Relaxed structures from a DFT study of Ga on In's site next to interstitial O in In2O3 (Ia-3)

They can include metastable forms and reference structures, such as a clean host or a free molecule. Learned potentials proposed many of the starting structures, and made any amorphous part.

A periodic cell (GaIn63O97), relaxed in DD-r2SCAN (23.2% exact exchange):
161
Lattice="-10.079 0 10.079 -10.079 0 -10.079 0 -10.079 -10.079" pbc="T T T"
O -8.89 -8.976 -16.683
O -11.639 -8.89 -16.228
In -10.079 -7.558 -15.468
In -7.562 -9.741 -15.125
O -13.561 -8.887 -14.015
O -8.964 -8.518 -13.947
O -11.185 -6.591 -13.943
O -6.208 -8.982 -13.58
In -14.774 -10.076 -12.599
In -9.726 -10.075 -12.602
In -12.596 -7.556 -12.603
In -7.525 -7.554 -12.627
In -10.423 -5.015 -12.621
O -8.848 -6.106 -11.69
O -11.246 -8.966 -11.633
O -8.462 -8.883 -11.251
O -14.006 -8.524 -11.266
O -3.94 -8.523 -11.276
O -6.131 -6.587 -11.27
O -11.189 -3.465 -11.275
O -11.624 -6.198 -11.231
In -9.996 -7.512 -10.539
In -12.611 -9.754 -10.078
In -2.528 -9.738 -10.077
In -7.539 -5.364 -10.07
In -12.601 -4.706 -10.085
In -15.125 -7.557 -9.74
In -5.052 -7.562 -9.733
In -10.081 -2.52 -9.736
O -11.429 -8.193 -9.056
O -16.683 -8.888 -8.974
O -6.625 -8.9 -8.969
O -13.58 -6.222 -8.963
O -3.486 -6.227 -8.976
O -8.524 -3.838 -8.971
O -11.639 -1.188 -8.972
O -1.117 -8.522 -8.891
O -8.972 -6.55 -8.935
O -14.017 -3.469 -8.893
O -10.212 -8.947 -8.821
O -13.954 -8.974 -8.511
O -3.869 -8.973 -8.525
O -6.24 -6.169 -8.51
O -16.318 -6.14 -8.523
O -11.276 -3.94 -8.526
O -8.892 -1.107 -8.514
In -17.64 -7.557 -7.56
In -7.637 -7.618 -7.586
In -2.527 -7.56 -7.562
In -9.758 -5.06 -7.569
In -14.787 -5.021 -7.571
In -4.706 -5.043 -7.563
In -12.598 -2.518 -7.56
In -7.566 -2.528 -7.554
In -10.424 0 -7.56
In -12.69 -7.562 -7.47
O -11.29 -6.165 -6.58
O -1.192 -6.145 -6.607
O -16.305 -3.937 -6.586
O -6.233 -3.942 -6.592
O -13.923 -1.101 -6.596
O -8.917 -9.119 -6.53
O -11.581 -8.967 -6.287
O -16.223 -8.524 -6.232
O -6.172 -8.521 -6.235
O -14.05 -6.567 -6.203
O -3.936 -6.594 -6.232
O -8.547 -6.279 -6.164
O -3.474 -3.838 -6.152
O -8.981 -3.513 -6.225
O -11.178 -1.562 -6.226
O -18.598 -6.231 -6.144
O -13.554 -3.848 -6.144
O -6.598 -1.198 -6.142
In -10.095 -7.613 -5.396
In -15.107 -2.523 -5.371
In -5.039 -2.526 -5.373
In -7.547 -9.755 -5.015
In -12.594 -5.371 -5.024
In -2.521 -5.377 -5.048
In -17.635 -4.702 -5.034
In -7.571 -4.721 -5.048
In -12.594 -0.341 -5.037
In -15.119 -7.565 -4.69
In -5.049 -7.559 -4.71
In -10.073 -2.524 -4.695
O -13.53 -8.881 -3.964
O -1.553 -3.831 -3.956
O -11.181 -6.613 -3.856
O -16.657 -6.225 -3.941
O -6.606 -6.231 -3.939
O -11.629 -3.852 -3.919
O -3.924 -1.549 -3.856
O -8.518 -1.193 -3.924
O -8.98 -8.521 -3.833
O -16.216 -3.485 -3.841
O -6.151 -3.486 -3.85
O -14.003 -1.557 -3.842
O -6.224 -8.968 -3.476
O -13.921 -6.146 -3.474
O -3.855 -6.144 -3.49
O -18.96 -3.921 -3.482
O -8.888 -3.935 -3.476
O -11.26 -1.106 -3.48
In -12.594 -7.559 -2.516
In -7.565 -7.558 -2.517
In -15.445 -5.034 -2.515
In -10.418 -5.04 -2.511
In -5.383 -5.038 -2.522
In -17.629 -2.52 -2.508
In -12.587 -2.518 -2.511
In -7.56 -2.518 -2.506
In -2.521 -2.514 -2.526
In -4.695 -0.007 -2.524
O -11.272 -8.977 -1.552
O -8.891 -6.145 -1.551
O -13.919 -3.929 -1.552
O -3.853 -3.929 -1.559
O -16.301 -1.1 -1.55
O -6.236 -1.1 -1.548
O -6.147 -6.594 -1.192
O -11.178 -3.468 -1.168
O -19.05 -1.555 -1.182
O -8.525 -8.889 -1.097
O -11.634 -6.223 -1.103
O -16.663 -3.842 -1.098
O -6.599 -3.849 -1.103
O -8.979 -1.541 -1.148
O -13.556 -1.194 -1.101
O -3.483 -1.188 -1.108
In -10.081 -7.56 -0.337
In -15.115 -2.516 -0.334
In -5.05 -2.509 -0.34
In -7.568 -5.373 0.003
In -12.595 -4.691 0.01
In -17.642 -0.341 0.007
In -7.608 -0.337 0.031
In -10.105 -2.478 0.388
O -8.532 -3.845 1.11
O -8.982 -6.596 1.193
O -14.014 -3.475 1.195
O -16.227 -1.559 1.196
O -6.175 -1.553 1.193
O -11.633 -1.112 1.186
O -11.277 -3.91 1.576
O -8.935 -1.135 1.68
In -9.74 -5.036 2.52
In -12.597 -2.485 2.517
In -7.56 -2.531 2.541
In -15.47 -0.007 2.523
In -5.392 -0.003 2.53
Ga -10.284 -0.141 2.667
O -13.921 -1.103 3.498
O -11.079 -1.497 3.807
O -8.971 -3.501 3.865
O -6.577 -1.203 3.955
In -12.574 -0.329 5.011
In -10.056 -2.508 5.381
O -8.51 -1.193 6.17
O -11.265 -1.096 6.572
In -9.738 0.001 7.567

A periodic cell (GaIn63O97, charge +1, net moment 1 μB), relaxed in r2SCAN:
161
Lattice="-10.1569 0 10.1569 -10.1569 0 -10.1569 0 -10.1569 -10.1569" pbc="T T T"
In -10.501 -10.155 -17.775
O -8.954 -9.041 -16.811
O -11.727 -8.956 -16.355
In -10.156 -7.613 -15.588
In -7.624 -9.82 -15.244
O -13.667 -8.959 -14.117
O -9.043 -8.583 -14.043
O -11.278 -6.65 -14.043
O -6.261 -9.056 -13.684
In -9.809 -10.154 -12.693
In -12.709 -7.614 -12.703
In -7.574 -7.613 -12.734
In -10.515 -5.037 -12.734
O -8.898 -6.115 -11.816
O -11.344 -9.034 -11.646
O -14.121 -8.6 -11.355
O -3.965 -8.588 -11.363
O -6.183 -6.644 -11.357
O -11.28 -3.497 -11.357
O -8.546 -8.938 -11.329
O -11.721 -6.247 -11.32
In -10.054 -7.509 -10.71
In -12.761 -9.867 -10.184
In -2.543 -9.813 -10.154
In -7.588 -5.405 -10.15
In -12.702 -4.738 -10.156
In -15.24 -7.605 -9.822
In -5.081 -7.617 -9.813
In -10.159 -2.54 -9.811
O -11.365 -8.207 -9.05
O -16.788 -8.958 -9.043
O -6.675 -8.965 -9.038
O -1.124 -8.587 -8.96
O -9.047 -6.641 -9.026
O -13.656 -6.294 -9.018
O -3.509 -6.265 -9.042
O -8.594 -3.888 -9.037
O -14.125 -3.501 -8.962
O -11.728 -1.198 -9.038
O -10.293 -8.989 -8.813
O -14.015 -9.053 -8.594
O -3.899 -9.037 -8.59
O -16.432 -6.188 -8.593
O -6.283 -6.21 -8.58
O -11.362 -3.973 -8.588
O -8.96 -1.12 -8.58
In -7.659 -7.654 -7.64
In -17.77 -7.613 -7.617
In -2.543 -7.616 -7.621
In -14.902 -5.053 -7.63
In -9.837 -5.106 -7.633
In -4.738 -5.077 -7.62
In -7.629 -2.553 -7.613
In -12.692 -2.535 -7.615
In -12.836 -7.639 -7.477
O -1.2 -6.186 -6.658
O -9.013 -9.183 -6.609
O -11.389 -6.244 -6.648
O -16.43 -3.961 -6.641
O -6.284 -3.975 -6.646
O -14.034 -1.113 -6.649
O -11.678 -9.068 -6.342
O -16.338 -8.595 -6.284
O -6.23 -8.585 -6.282
O -3.968 -6.648 -6.28
O -9.057 -3.545 -6.273
O -11.266 -1.57 -6.267
O -14.179 -6.608 -6.237
O -18.74 -6.277 -6.193
O -8.619 -6.328 -6.227
O -13.655 -3.881 -6.195
O -3.505 -3.867 -6.201
O -6.653 -1.209 -6.193
In -10.179 -7.669 -5.437
In -15.227 -2.541 -5.417
In -5.086 -2.548 -5.415
In -7.608 -9.827 -5.059
In -12.694 -5.409 -5.057
In -2.546 -5.421 -5.089
In -7.635 -4.754 -5.087
In -17.77 -4.736 -5.077
In -12.69 -0.34 -5.08
In -15.243 -7.626 -4.716
In -5.091 -7.613 -4.746
In -10.15 -2.539 -4.73
O -13.637 -8.948 -3.991
O -16.786 -6.271 -3.974
O -6.664 -6.277 -3.973
O -1.578 -3.864 -3.983
O -9.047 -8.589 -3.88
O -11.269 -6.659 -3.893
O -11.717 -3.88 -3.95
O -16.345 -3.509 -3.875
O -6.205 -3.511 -3.881
O -14.11 -1.571 -3.879
O -3.962 -1.564 -3.884
O -8.588 -1.197 -3.946
O -6.276 -9.033 -3.509
O -14.028 -6.196 -3.498
O -3.891 -6.193 -3.515
O -8.959 -3.958 -3.5
O -19.109 -3.946 -3.513
O -11.354 -1.103 -3.493
In -14.904 -0.008 -2.558
In -12.689 -7.614 -2.533
In -7.625 -7.614 -2.539
In -15.566 -5.073 -2.539
In -10.495 -5.075 -2.528
In -5.43 -5.072 -2.544
In -17.768 -2.537 -2.532
In -12.69 -2.548 -2.541
In -7.619 -2.534 -2.526
In -2.548 -2.534 -2.537
In -4.731 -0.005 -2.537
O -11.355 -9.041 -1.566
O -8.959 -6.194 -1.566
O -14.03 -3.964 -1.566
O -3.886 -3.963 -1.567
O -16.429 -1.111 -1.565
O -6.286 -1.104 -1.559
O -6.194 -6.643 -1.205
O -11.266 -3.481 -1.174
O -19.196 -1.571 -1.191
O -8.585 -8.958 -1.111
O -11.72 -6.263 -1.114
O -16.796 -3.875 -1.114
O -6.654 -3.876 -1.113
O -9.045 -1.538 -1.144
O -13.674 -1.227 -1.119
O -3.513 -1.197 -1.113
In -10.156 -7.617 -0.338
In -15.247 -2.549 -0.341
In -5.092 -2.531 -0.341
In -7.627 -5.412 0.002
In -12.691 -4.723 0.006
In -17.777 -0.343 0.005
In -7.649 -0.334 0.026
In -10.174 -2.497 0.389
O -8.597 -3.869 1.12
O -9.043 -6.643 1.202
O -14.115 -3.491 1.2
O -16.356 -1.575 1.202
O -6.232 -1.565 1.201
O -11.69 -1.04 1.225
O -11.363 -3.91 1.589
O -9.029 -1.13 1.708
In -9.815 -5.069 2.541
In -12.706 -2.504 2.536
In -15.591 -0.013 2.539
In -5.431 -0.003 2.547
In -7.62 -2.548 2.561
Ga -10.38 -0.216 2.774
O -14.033 -1.11 3.519
O -9.04 -3.519 3.895
O -11.195 -1.552 3.866
O -6.634 -1.204 3.979
In -12.69 -0.344 5.073
In -10.134 -2.539 5.441
O -8.58 -1.196 6.214
O -11.355 -1.111 6.632
In -9.814 0 7.627
